Cu3CsSTe (Cm, no. 8); DFT-PBEsol; cell volume per atom: 29.5 Å3/atom
InSc2N3 (P4/nmm, no. 129), (1 0 0) face, 9.6 Å thick; MS-B86bl; electron affinity: 3.23 eV
V2WB6 (P6/mmm), (10-10) surface, 18.1 Å film; DFT-PBEsol; DOS near EF (about ±0.2 eV): 0.452 states/eV per atom
V3Pt4Ni (Pmmm), neutral Pt vacancy (next to 4 Ni, 4 Pt and 4 V), 32-atom cell, from the pure elements; OFR2 (remark: doubtful: it includes the strain energy of another functional's geometry); energy of formation: 2.72 eV
MoWZrS6, 2D sheet; mBEEF; electron affinity: 6.13 eV
Bi2Pd9Pt (P4/mmm, no. 123), Zn replacing Pd (Zn_Pd) (site 2 of 4), substitution level 1/18; DFT-PBEsol; DOS near EF (about ±0.4 eV): 0.805 states/eV per atom
alpha-SnO (P4/nmm), sheet, 1 layer; DFT (LDA); formation energy per atom: -1.28 eV per atom
calcium stannate (CaSnO3) (Cmcm, no. 63), (1 1 0) face, 9.0 Å thick; DFT-PBEsol; E_surf: 1.55 J/m^2
Ag5Pt2, (100) thin film, around 9 Å thick, {310} surface in the parent cubic setting, substitutional Au on the outermost Ag sites; DFT-PBEsol (remark: doubtful); DOS near EF (about ±0.2 eV): 0.351 states/eV per atom
MoPt (P4/mmm), (101) surface, 4.5 Å film; MACE-MPA-0 (machine-learned potential); E_surf: 1.86 J/m^2
nickel tungstate (NiWO4) (C2/m, no. 12), Sb replacing Ni (Sb_Ni) (site 2 of 2), substitution level 1/4; DFT-PBEsol; substitution energy: 0.75 eV
Ni8Co4Fe (C2/m, no. 12), (1 1 0) face, 9.5 Å thick; DFT-PBEsol; mean nearest-neighbour (NN) spacing: 2.389 Å; vertical distance between the film's topmost and bottommost nuclei: 8.951 Å; shortest interatomic distance d_min: 2.323 Å
Al2Ga2Sb3P (Pm, no. 6); DFT-PBEsol; ΔE_mix vs. R3m GaAlSb2 and R3m GaAlP2: 41.24 meV/atom
Rh2ZnB (P21/m); DFT-HSE06; DOS near EF (about ±0.4 eV): 0.250 states/eV per atom
PdPt4MgSb (P4/mmm, no. 123), neutral Sb antisite on the Pt site (Sb_Pt), 28-site supercell, all Δμ = 0 relative to the elemental phases; DFT-r2SCAN; energy of formation: 1.01 eV
SnAg2BeS4 (I-4, no. 82), (1 0 0) face, 14.1 Å thick; r2SCAN+D3(BJ); valence band maximum below the vacuum level: 5.58 eV
GaIn7Sb8 (Pmm2, no. 25), neutral H at an interstitial site (H_i), 32-site supercell, all Δμ = 0 relative to the elemental phases; r2SCAN+D4 (remark: doubtful); energy of formation: 1.19 eV
Zn4La4SiGe3 (Imm2, no. 44); DFT-r2SCAN; ρ: 6.401 g/cm^3; mean nearest-neighbour (NN) spacing: 2.720 Å; lattice parameter a: 4.243 Å; lattice constant b: 17.68 Å; unit-cell edge length c: 7.352 Å; mean bond length at the Si site for 3-fold coordination: 2.425 Å
Ti4AuC2Sb (P-6m2), neutral Au vacancy, 32-atom cell, from the pure elements; DFT-HSE06 (remark: doubtful: it includes the strain energy of another functional's geometry); energy of formation: 1.78 eV
HfZr3Pd4Ge4 (Cm); PET-OMAD-S (machine-learned potential); Hill-averaged shear modulus GH: 58.28 GPa; VRH Young's modulus: 153.6 GPa; highest zone-center phonon frequency of the computed cell: 242.7 cm-1; ΔE_mix vs. P63mc ZrPdGe and P63mc HfPdGe: -1.319 meV/atom; Poisson's ratio (Voigt–Reuss–Hill average): 0.318; longitudinal wave velocity of the polycrystalline aggregate: 4.820 km s⁻¹
GaIn3PSb3 (R3m, no. 160), neutral Sb monovacancy (V_Sb) (next to 1 Ga and 3 In), 32-site supercell, all Δμ = 0 relative to the elemental phases; DFT-r2SCAN; energy of formation: 2.19 eV
PtPdCa2O6 (P312, no. 149); LAK; ΔE_mix vs. P6322 CaPdO3 and P6322 CaPtO3: -2.472 meV/atom
PtRhScY (P4mm, no. 99), (1 1 0) face, 11.7 Å thick; DFT-PBEsol; E_surf: 1.32 J/m^2
Mo3TaSe6Te2 (P3m1, no. 156), vanadium replacing Mo (site 2 of 3), substitution level 1/9; r2SCAN+rVV10; substitution energy: -0.05 eV